DFT results

formula, space group, system, functional, remark, result
rhodium metal (Rh), Fm-3m, "step-edge kink (close-packed B step with triangular microfacets) on the (111) facet, calculated on vicinal (9 11 5) with 7.7 Å wide terraces and a kink–kink distance of 6.7 Å, no reconstruction", RPBE on rescaled PBEsol geometries, the same calculation in r2SCAN+rVV10 missed its lab check, formation energy per kink 238 meV; average thermal kink spacing estimated at 25 °C for non-interacting kinks 1400 nm; average thermal kink spacing estimated at 200 °C for non-interacting kinks 46 nm; average thermal kink spacing estimated at 400 °C for non-interacting kinks 8.4 nm
Ni, Fm-3m, "kink in the step along [011] on the (100) surface, unreconstructed, from the vicinal (11 -2 1) surface with kinks 7.3 Å apart and terraces 9.0 Å wide", r2SCAN+rVV10 on rescaled PBEsol geometries, this method missed its lab check, formation energy per kink 189 meV; average thermal kink spacing estimated at 25 °C for non-interacting kinks 190 nm; average thermal kink spacing estimated at 200 °C for non-interacting kinks 13 nm; average thermal kink spacing estimated at 400 °C for non-interacting kinks 3.4 nm
copper (Cu), Fm-3m, "kink in the A-type step on the (111) surface, calculated on vicinal (9 7 13) with 8.5 Å wide terraces and a kink–kink distance of 6.3 Å, no reconstruction", GGA-PBEsol, the same calculation in r2SCAN+rVV10 missed its lab check, formation energy per kink 149 meV; average thermal kink spacing estimated at 25 °C for non-interacting kinks 42 nm; average thermal kink spacing estimated at 200 °C for non-interacting kinks 5.1 nm; average thermal kink spacing estimated at 400 °C for non-interacting kinks 1.9 nm
Mo, Im-3m, "kink in the step along [001] on the (110) surface, unreconstructed, from the vicinal (14 7 -1) surface with kinks 10.9 Å apart and terraces 6.6 Å wide", RPBE on rescaled PBEsol geometries, "the same calculation in r2SCAN+rVV10 missed its lab check; not converged with the slab's thickness or the k-mesh; negative in at least one functional, perhaps from numerical error or the kinks' interaction", formation energy per kink -33 meV